First-principles data

crystal & space group & system & method & shortest Ru–O bond length, q = -2 [angstrom] & magnitude of the Ru displacement from its lattice site for defect charge -2 [angstrom] \\
\hline
PbZrO3 & Pbam & Ru on Zr's site & DFT (r2SCAN) & 2.12 & 0.07 \\